Computed values

ZnCdBeTe3 (P3m1); PBEsol; ΔHf -0.32 eV per atom
Ti5Ge3N (P63/mcm), V_{Ti}[0] (8-fold site), 36 atoms per supercell; r²SCAN; mean density of states in a window of roughly ±0.4 eV centred on EF 0.590 states/eV per atom
TiMo5PtAl (Pmm2); HSE06 (remark: doubtful: the average over energy may be far from the value at the Fermi level itself, and can even change the other way); mean density of states in a window of roughly ±0.4 eV centred on EF 0.719 states/eV per atom
Hg2Cd2STe3 (010) (Cm), 6.7 Å slab; PBEsol; surface energy per unit area 0.23 J m-2
FeCo2Ga (Fm-3m), Sn substituting for Fe, 1 in 8; MS1 (remark: doubtful: it includes the strain energy of another functional's geometry); substitutional energy 1.36 eV
MoNi2Si3 (R3m), (11-20) surface, 7.5 Å film; PBEsol; electron work function 4.75 eV
α-PbO2-type GeO2, Pd_{Ge}, substitution level 1/8; PBEsol; substitutional energy 4.07 eV
AgHfGe2 (100) (P4/nmm), 5.8 Å slab; HSE06; electron work function 4.38 eV
In3AsSSe2 (Pmn21); r2SCAN+D3(BJ)-ATM; orientationally averaged effective hole mass (harmonic average) 1.171 mₑ
Zr6RhSb2 (P31m); PBEsol; mean density of states in a window of roughly ±0.4 eV centred on EF 0.807 states/eV per atom
Mg3Pd3Ga2 (Cmcm); r²SCAN; average volume per atom 17.0 Å³ per atom
Al5Ni2TaTi2 (P4/mbm); BEEF-vdW; mean density of states in a window of roughly ±0.4 eV centred on EF 0.632 states/eV per atom
YInV2O8 (I-4m2); PET-MAD-S 1.6 (machine-learned potential) (remark: doubtful: the cell is unstable against strain in DFT); polycrystalline shear modulus in the Voigt-Reuss-Hill approximation 34.13 GPa; E_Hill 95.03 GPa; second-order elastic constant C11 253.8 GPa; second-order elastic constant C12 71.29 GPa; second-order elastic constant C13 97.87 GPa; second-order elastic constant C33 285.9 GPa
GaY8Ge3Te4 (R-3m); PBEsol; mean density of states in a window of roughly ±0.4 eV centred on EF 0.434 states/eV per atom
Sn3GeS4Se4, 2D form; HSE06; ionisation energy 6.50 eV
AlTa3C2 MAX phase, P_{C}, substitution level 1/16; HSE06; substitutional energy 2.55 eV